Q: What does LAK on r2SCAN geometries give for an H atom (neighbours Ga at 1.67 Å (which has 4 O), Ga at 1.73 Å (3 O); nearest O at 2.56 and 2.62 Å) at an O vacancy holding one H (charge -1; as H on metal; the missing O was bonded to 1 In and 2 Ga; nearest metals Ga at 1.7 Å, Ga at 1.8 Å, In at 2.5 Å, Ga at 3.4 Å and Zn at 3.4 Å) in a-InGaZnO4 cooled at a rate of 270 × 10¹² K/s (remark: such values missed their lab check, which had only other elements; a learned potential made the glass; metals trap two of the electrons, and in HSE06 such forms are almost never as stable as charge +1; includes a lasting rearrangement of the glass)?
A: The quadrupolar coupling C_Q(²H) is 0.103 MHz and the quadrupolar asymmetry is 0.04.